DD-r2SCANH gives LiNbO3-type magnesium titanate a calculated lowest direct band-gap energy E_dir of 6.046 eV. When MgTiO3 (geikielite, R-3) is measured, the band gap is 3.7 eV. HSE06 predicts that Pb2SnS2Te in P-3m1 (-1.2% uniaxial strain along [0001]) has a calculated lowest direct band-gap energy E_dir of 0.552 eV, a ΔE vs. the undeformed cell of 0.660 meV atom⁻¹ and a tension-positive uniaxial stress of -0.601 GPa. HSE06 predicts that CsTlTiF6 in P312 (on the lattice of CsTlZrF6) has a calculated lowest direct band-gap energy E_dir of 5.699 eV. HISS predicts that Mo1 Se3 Te1 W1 in P3m1 has a calculated lowest direct band-gap energy E_dir of 1.018 eV.